[MS2] Ta7NbC2N2 (space group Pm) (remark: doubtful: it includes the strain energy of another functional's geometry): energy of mixing ΔE_mix (reference states: Nb4CN and Ta4CN, both in space group P21/m) = -9.606 meV per atom